compound  system  method  remark  log10 of the rate constant of crossing the barrier in s⁻¹ (400 °C)  log10 of the rate constant of crossing the barrier in s⁻¹ (600 °C)  log10 of the rate constant of crossing the barrier in s⁻¹ (800 °C)  log10 of the rate constant of crossing the barrier in s⁻¹ (1000 °C)
H-covered Si(001)-2×1, strained by −1.5% in its plane  reaction H* + H* → H2(g) (recombinative desorption) at the two atoms of one dimer (Si-H and Si-H), 2.29 nm² cell  transition-state theory on ωB97M-V//r2SCAN+rVV10 with a CCSD(T) cluster correction  r2SCAN+rVV10 missed its lab check on barriers  -8.1  -3.2  -0.1  2.1